Computed values

Crystal  Symmetry  Theory  Formation energy [eV per atom]  observed
TiVO4  P-42_1m  r2SCAN+U  -2.9  -
AgZn6Al17O32  P-42m  r²SCAN  -2.9  -
PdSb32O47  P1  r2SCANh  -1.3  -
cubic BAs  F-43m  r2SCAN+rVV10  -0.1  -
Li8Mg  I4/mmm  r²SCAN  0.0  -
GeS  Ama2  r2SCAN+rVV10  -0.3  GeS (Pnma): formation enthalpy -69 kJ/mol (298 K)
Cu12Cd6Sn5MoTe18Se5Br  P1  r2SCAN+rVV10  -0.2  -
Sr3Zr2O5S2  Cmc21  r²SCAN  -3.2  -
OsAsP  Pmn21  r²SCAN  -0.4  -
NaNiP  P4/nmm  r²SCAN  -0.5  -
tellurite (TeO2)  -  HSE06  -0.9  formation enthalpy -325.3 kJ/mol, or -1.1238 eV/atom (tellurite, 298.15 K)
Na2CaTaAs3  Pnma  r²SCAN  -0.7  -